Simulation summary

When gaseous BMe2(OCH2CF3) (name: dimethyl(2,2,2-trifluoroethoxy)borane) is calculated with binary-encounter-Bethe (BEB) theory on G0W0 levels//ωB97X-D3(BJ) (remark: not checked against measurements), the electron impact energy at maximum σ_ion is 91 eV.